## elemental silicon-I, C-N pair (C_Si–N_i), q = -1, point group Cs
RPBE at r²SCAN's lattice results
average N–Si bond length (2 bonds of the defect N, 64-site supercell, single k-point): 1.653 Å
average C–Si bond length (4 bonds of the defect C, 64-site supercell, single k-point): 1.991 Å

## alpha-quartz silicon(IV) oxide (space group P3221, #154), N-Na pair (N_O–Na_i), C1-symmetric defect with net charge +1
HSE06 at r²SCAN's lattice results
average N–Si bond length over 2 bonds to the defect N: 1.723 Å

## sinoite (disilicon dinitride oxide), N-vacancy pair (N_O–V_O), q = -1, point group Cs
PBEsol at r²SCAN's lattice results
remark: the structure may be metastable in r2SCAN
average N–Si bond length over 2 bonds to the defect N: 1.633 Å